First-principles data

With r2SCAN shifted to the HSE06 gap, we obtain for GaPO3S (P1) a n∞ of 1.75, an ion-clamped dielectric constant of 3.05, a n(589 nm) of 1.77, a long-wavelength birefringence of 0.196, a Δn at 589 nm of 0.215 and a constringence of 41.
With r2SCAN+rVV10 shifted to the HSE06 gap, we obtain for Cs2Ce2CdS6 (cesium cerium cadmium sulfide) (C2/m) a n∞ of 2.29, an ion-clamped dielectric constant of 5.27, a n(589 nm) of 2.59, a long-wavelength birefringence of 0.235, a Δn at 589 nm of 0.440 and an E_onset (direct absorption, α = 1/μm) of 2.41 eV.